## tetragonal Al4 As3 In1 N2 in I-4m2
SevenNet-0 (machine-learned potential) results
remark: doubtful: it relaxed to a cell whose proportions differ from the given one's by over 8%
lowest zone-center optical phonon frequency (negative if imaginary): 16.45 cm^-1

## Chevrel-phase Mo3Te4
DFT-PBEsol results
VRH shear modulus G: 16.95 GPa
Young's modulus (Voigt–Reuss–Hill average): 44.93 GPa
elastic modulus C11: 71.33 GPa
elastic modulus C12: 26.59 GPa
elastic modulus C13: 33.60 GPa
elastic modulus C33: 57.26 GPa

## rhombohedral Ga2 S1 Se1 in R3m
rev-vdW-DF2 results
volume: 23.3 Å³/atom

## BaBi2Nb2O9 in I4/mmm
TASK results
calculated direct band gap: 2.672 eV

## MgTiBr6 in R-3
DFT-r2SCAN results
lowest zone-center optical phonon frequency (negative if imaginary): 65.16 cm^-1

## cubic O1 Sc2 Y6 in Fm-3m
MACE-MPA-0 (machine-learned potential) results
remark: without LO-TO splitting
top zone-centre optical mode: 287 cm^-1

## RuPtAl2 in P4/mmm
DFT-HSE06 results
remark: doubtful: it includes the strain energy of another functional's geometry
formation energy per atom: -1.16 eV atom⁻¹

## rhombohedral Ag1 Cl1 O2 Sr2 in R-3m
SevenNet-l3i5+D3(BJ) (machine-learned potential) results
elastic modulus C44: 12.78 GPa
Hill-averaged Poisson ratio: 0.363
longitudinal sound velocity vl (polycrystalline): 4.245 km/s
transverse acoustic velocity vT in polycrystalline form: 1.970 km/s
Debye temperature derived from elastic moduli: 235.5 K

## B8 BaO, -3% biaxial strain in the (10-10) plane
DD-PBE0 results
calculated direct band gap: 4.172 eV
experimental value: unstrained BaO (NaCl type, Fm-3m): smallest direct gap = 3.98 eV (single crystal, 2 K, direct gap at X point)

## monoclinic FeNbO4 in P2/c
mBJ results
magnetic moment: 0.83 μB per atom

## cubic Co1 Ga1 Ru1 V1 in F-43m
PBEsol+DMFT results
calculated energy band gap: 0.00 eV

## Ru2Ni in Pnma
MACE-MPA-0 (machine-learned potential) results
remark: without LO-TO splitting
top zone-centre optical mode: 187 cm^-1

## tetragonal In1 O1 S2 Y1 in P4/nmm
MACE-MPA-0 (machine-learned potential) results
lowest zone-center optical phonon frequency (negative if imaginary): 26.38 cm^-1

## orthorhombic Ni5 Si1 in Cmmm, no spin
PBEsol+SOC results
remark: doubtful: it includes the strain energy of another functional's geometry
relative energy E_rel (FM-initialized state taken as zero): -0.41 meV per Ni atom

## PbGe2Br6 in C2/m
DFT-PBEsol results
remark: doubtful: it relaxed to a cell whose proportions differ from the given one's by over 8%
harmonic mean of the directional hole effective masses: 1.949 mₑ

## Nb5Ru in P4/mmm
DFT (LDA) results
remark: doubtful: it includes the strain energy of another functional's geometry
formation energy per atom: -0.11 eV atom⁻¹